Mo₂O₄Sr (space group Imma, orthorhombic) by DFT-PBEsol => formation energy per atom -1.92 eV/atom
Fe₂NiPdPt₂ (space group P4mm, tetragonal) by BLYP (remark: doubtful: it includes the strain energy of another functional's geometry) => formation energy per atom -0.07 eV/atom
MnNi₃S₄ (space group P-43m, cubic) by DFT-r2SCAN => formation energy per atom -0.55 eV/atom
Ru3Ag2Cu2 (space group I4mm) by DFT-r2SCAN => formation energy per atom 0.32 eV/atom
MoSeTaTe₃ (space group P3m1, trigonal) by optB86b-vdW (remark: doubtful: it includes the strain energy of another functional's geometry) => formation energy per atom -0.39 eV/atom
Ga3B3As4P2 (space group P3m1) by DFT-HSE06 (remark: doubtful: it includes the strain energy of another functional's geometry) => formation energy per atom -0.07 eV/atom
MgZnSi (space group P63/mmc) by r2SCAN+SOC => formation energy per atom -0.01 eV/atom
Cu₂MgPd₃ (space group P-3m1, trigonal) by DFT (LDA) => formation energy per atom -0.37 eV/atom
S₆TiW₂ (space group P-6m2, hexagonal) by r2SCAN+rVV10 => formation energy per atom -1.12 eV/atom
Sc3AlO6 (space group R3) by AM05 (remark: doubtful: it includes the strain energy of another functional's geometry) => formation energy per atom -3.34 eV/atom
InLi₂Pr (space group Fm-3m, cubic) by DFT-r2SCAN => formation energy per atom -0.36 eV/atom
CeSn (space group I4₁/amd, tetragonal) by DFT-PBEsol => formation energy per atom -0.57 eV/atom
ordered Ga₀.₆₂₅Al₀.₃₇₅Sb (space group R3m, rhombohedral) by DFT-r2SCAN => formation energy per atom -0.24 eV/atom
CrRbSe₂ (space group C2/c, monoclinic) by DFT-PBEsol => formation energy per atom -0.70 eV/atom
AuSn (space group R-3m, rhombohedral) by DFT-HSE06 (remark: doubtful: it relaxed to a cell whose proportions differ from the given one's by over 8%) => formation energy per atom -0.07 eV/atom; vs experiment: AuSn (hexagonal, P63/mmc): formation enthalpy -30.5 kJ/mol (298 K)
Mg3Y2Lu2Co2 (space group C2/m), C2/m order with 75% unlike pairs by DFT-PBEsol => formation energy per atom -0.15 eV/atom
CMo₁₀Si₆ (space group P-31m, trigonal) by PET-MAD-S 1.6 (machine-learned potential) => formation energy per atom -0.35 eV/atom
Sr2FeZnO6 (space group Fm-3m) by DFT-r2SCAN => formation energy per atom -2.08 eV/atom
NiSiV (space group P-62m, hexagonal) by SevenNet-l3i5 (machine-learned potential) (remark: not the ground state) => formation energy per atom -0.57 eV/atom
IrNi3SiGe (space group P-6m2) by rSCAN => formation energy per atom -0.25 eV/atom
CoRhAs2 (space group Pmn21) by DFT-PBEsol => formation energy per atom -0.40 eV/atom
InGa3PSb3 (space group Pmm2) by DFT-r2SCAN => formation energy per atom -0.23 eV/atom
Mn₃Se₂Sn₃Te₄ (space group P3m1, trigonal) by SevenNet-0 (machine-learned potential) (remark: doubtful: it relaxed to a cell whose proportions differ from the given one's by over 8%) => formation energy per atom -0.20 eV/atom
Hf2AuNiCu2In2 (space group P-4m2) by AM05 (remark: doubtful: it includes the strain energy of another functional's geometry) => formation energy per atom -0.32 eV/atom
Cu₂GeHgSTe₃ (space group Cm, monoclinic) by DFT-PBEsol => formation energy per atom -0.13 eV/atom
Ba₃Pb₂Si₂Zn₂ (space group Cm, monoclinic) by BEEF-vdW => formation energy per atom -0.35 eV/atom
CoNi3Si2 (space group P-6m2) by DFT (LDA) (remark: doubtful: it includes the strain energy of another functional's geometry) => formation energy per atom -0.56 eV/atom
CrCu₄SeTe₃ (space group Cm, monoclinic) by DFT-r2SCAN (remark: doubtful: it includes the strain energy of another functional's geometry) => formation energy per atom -0.16 eV/atom
CoFeV₈Zn₂ (space group I4/mmm, tetragonal) by DFT-r2SCAN (remark: doubtful) => formation energy per atom 0.00 eV/atom
CaGa₆Pt (space group P4/mmm, tetragonal) by OFR2 (remark: doubtful: it includes the strain energy of another functional's geometry) => formation energy per atom -0.49 eV/atom
AgC₂Rb (space group P4₂/mmc, tetragonal) by DFT-PBEsol => formation energy per atom 0.45 eV/atom
ordered Mg₀.₅Cd₀.₅Ag (space group P4/mmm, tetragonal) by LAK => formation energy per atom -0.06 eV/atom